{"compound": "the product complex of the gas-phase ligand exchange TiCpCl3 + AlH3 → TiHCpCl2 + AlH2Cl", "system": "singlet", "method": "ωB97X-D3(BJ)", "Cl-Al Mayer bond order (extra bond between the reactants)": 0.75, "Hirshfeld partial charge summed over the first reactant's atoms [e]": -0.06}